We ran Meep, on r2SCAN+rVV10 with the gap of HSE06 on Na4In3AlTe8 (P-42m) and found that its 248 nm extinction ratio as a wire-grid polarizer is 40.9 dB and its transmission of the wire grid at 248 nm is 41 %.
When Al2GeO5 (Imm2, No. 44) is calculated with r²SCAN, the calculated energy gap is 4.09 eV.
When YTaPt2Sn2 (I-42d) is calculated with Meep, on r2SCAN with the gap of HSE06, the 365 nm extinction ratio as a wire-grid polarizer is 38.5 dB and the transmission of the wire grid at 365 nm is 64 %.
We ran Boltzmann equation in PET-MAD, on a structure that the potential relaxed and DFT didn't on PbPt2O6 (Pbcn, No. 60) (temperature: 300, grain: 50) and found that its mean phonon thermal conductivity κph at room temperature and 50 nm grain size from the Boltzmann transport equation with a machine-learned interatomic potential is 4.30 W/(m K).
We ran r²SCAN on CaPt3O6 (Cmmm, No. 65) and found that its magnetic moment is 0.00 μB per atom.
We ran r2SCAN+D4 on TiO(SeO3) (C2/c) and found that its volumetric mass density is 4.04 g/cc and its energy above the convex hull of competing phases is 20 meV atom⁻¹.
When KVMoO6 (R3m, No. 160) is calculated with r2SCAN+rVV10, the ΔHf is -2.29 eV/atom.
We ran HSE06 on Y3ScO6 (Ia-3, No. 206) and found that its calculated energy gap is 5.40 eV.
We ran r2SCAN, with independent particles on Sc2CSe (R-3m, No. 166) and found that its k_film(365 nm) is 1.42 and its Re(ñ) of the film at 365 nm is 2.95.
We ran r²SCAN on MgHfZrN3 (C2/m) and found that its V/N is 11.4 Å³ per atom.
We ran r²SCAN on Li2Mn3CoNi3Ga2Ge (Imm2, No. 44) and found that its largest atom-resolved magnetic moment is 3.60 Bohr magnetons, its magnetization is 1.01 T, its Fermi-level spin polarization magnitude is 0.00 % and its FM stabilisation energy against the most favourable competing order is 54.3 meV per magnetic atom.
When t-hafnium(IV) oxide is calculated with G₀W₀@r2SCAN, with spin-orbit coupling where it matters, averaged at 300 K, over all directions, the avg. mh* at the G0W0 level is 1.82 m0.
When Tc4C (R-3m) (spin-orbit: if heavy) is calculated with r²SCAN, the logarithmic moment ω_log of the Eliashberg spectral function at the r2SCAN level, after any spin-orbit correction is 22.4 meV, the defect-free London length λL calculated with r2SCAN, including the spin-orbit correction if any is 44 nm, the clean-limit coherence length (r2SCAN, with any SOC correction) is 65 nm, the relative width of the superconducting gap distribution on the Fermi surface in r2SCAN, with any spin-orbit coupling correction is 39 % and the product λ⟨ω²⟩ of EPC constant and mean square phonon frequency in r2SCAN, with any SOC correction is 568 meV².
When a (100)-oriented NaAc3GeTe3 surface (Pm-3m, No. 221) is calculated with r2SCAN+rVV10, the E_surf is 0.54 J m-2.
We ran r²SCAN on HfZr7O12S4 (P2221) and found that its ΔHf is -3.24 eV/atom.
We ran r²SCAN on a (101)-oriented Zn2AuGaTe4 surface (I-42m, No. 121) and found that its E_surf is 0.32 J m-2.